Computed values

At the DFT-r2SCAN level, the (310) Co3PdN surface (space group Pm-3m, No. 221) shows a WF of 4.41 eV.

At the DFT-r2SCAN level, the (010) surface of Li5NbO5 (space group C2/m) shows a surface energy γ of 0.63 J m⁻².

According to DFT-r2SCAN, the (11-20) Zr5CdPb3 surface (space group P6_3/mcm, No. 193) has a surface energy γ of 1.34 J m⁻².

According to r2SCAN+U, SnVO4 (space group P-1, No. 2) has a shear modulus G of 100 GPa and an E of 258 GPa.